DFT results

We ran HISS on interstitial N2 in amorphous In-Ga-O (In:Ga = 1:2) (remark: a learned potential made the glass; not checked against measurements; a lower hop is often missed; one hop doesn't show how mobile it is) and found that its σ(min. single-hop E_a) over void-adjacent sites (N2 migration, q = 0) is 0.77 eV.